Calculated properties

1. Co2MnGe0.25Ga0.75 (Fm-3m), random alloy: DFT (r2SCAN) energy of formation -0.24 eV per atom